Calculated properties

Compound & Symmetry & System & Functional & Remark & Result \\
\hline
C$_{6}$H$_{6}$BrCdNO$_{3}$ & P-1 & electrons as charge carriers & r²SCAN + SOC & The electrons are so heavy that they may hop rather than move in bands, which the calculation assumes & highest power factor normalised by the relaxation time at 300 K 5.3 ×10¹⁰ W/(m K² s); highest power factor normalised by the relaxation time at 600 K 6.0 ×10¹⁰ W/(m K² s); highest power factor normalised by the relaxation time at 900 K 5.6 ×10¹⁰ W/(m K² s) \\
ZnInGaSe$_{3}$S & P1 & electrons as charge carriers & r²SCAN + SOC & - & largest ratio of power factor to scattering time at 900 K with a thermopower of at least 100 μV/K in magnitude 8.8 ×10¹⁰ W/(m K² s) \\